Simulation summary

N<sub>2</sub>H<sub>4</sub>* → NH<sub>2</sub>NH* + H* on ethylbenzene-precovered Mo(110) (1.7 molecules/nm²), 1.75 nm² cell, PhEt: ethylbenzene / harmonic transition-state theory on RPBE//rev-vdW-DF2 (remark: the search may have missed a lower arrangement of the layer) / log10(k<sub>f</sub>/s⁻¹) at 200 °C: 10.6 / log10(k<sub>f</sub>/s⁻¹) at 300 °C: 11.0 / log10(k<sub>f</sub>/s⁻¹) at 400 °C: 11.4 / log10(k<sub>rev</sub>/s⁻¹) at 300 °C, per site at unit coverages: -1.0